Q: What does HSE06 (relaxed in HSE06) give for interstitial H in amorphous In-Ga-Zn oxide (In:Ga:Zn = 1:1:4) (156-atom sample no. 2, Fermi level at the conduction band minimum, against ½H2) (remark: a learned potential made the glass; the activation energy is too high, to judge by measurements)?
A: The formation plus migration energy for long-range diffusion, from the lowest-energy site, charge state +1 is 0.04 eV.

Q: What does HSE06 on r²SCAN+rVV10 geometries give for polar orthorhombic (Pca21) ZrO2 with Sr on 3.12% of the cation sites and Ta on 6.25% of the cation sites (stress-free, one quasi-random Zr29Ta2SrO64 cell) (remark: not checked against measurements)?
A: The calculated band gap Eg (counting any defect levels) is 5.22 eV.